Calculations on the tetragonal ScNi4As2(221) surface [P4_2/mnm] (non-spin-polarized) with DFT (r2SCAN) yield a surface energy γ of 1.50 J/m^2. With r2SCAN+U+rVV10, we obtain for tetragonal TiO(SeO4) [P4/n] a cell volume per atom of 11.7 Å³ per atom. Calculations on Hf12Ti35Si [Amm2] with DFT (r2SCAN) yield a density of 7.22 g/cm³, a crystal binding energy relative to isolated atoms of 5.10 eV atom⁻¹ and a total density of states (TDOS) at E_F of 0.872 per eV per atom. Experiment gives BaY2F8 (C2/m) a density of 4.97 g/cm³ (monoclinic, single crystal). With r2SCAN+rVV10, we obtain for monoclinic BYF (BaY2F8) [C2/m] a density of 5.11 g/cm³, an energy relative to the most stable decomposition products of -2 meV/atom and a crystal binding energy relative to isolated atoms of 6.12 eV atom⁻¹.